DFT results

Compound & Space group & Case & Functional & Result & expt. \\
\hline
C$_{6}$H$_{4}$F$_{4}$Br$_{2}$N$_{2}$ & P-1, no. 2 & - & PET-MAD-S 1.6+D3(BJ) (machine-learned potential) & V/N 13.3 Å3/atom & - \\
Hg$_{3}$GeS$_{2}$Se$_{2}$ & Cmmm, no. 65 & on the lattice of Pb3GeS2Se2 & HSE06 & theoretical bandgap 0.00 eV & - \\
Ti3Sn & Cmcm & - & r2SCAN & density of states N(E) averaged over approximately E$_{F}$ ± 0.2 eV 0.888 states/eV per atom & - \\
spinel Co3Se4 & Fd-3m & - & PET-OMat-S (machine-learned potential) & formation enthalpy -0.28 eV atom⁻¹ & Co0.75Se (alloy, γ): formation enthalpy = -71.4 kJ/mol (873 K result recalculated to 298 K with estimated heat capacity, isopiestic vapour pressure) \\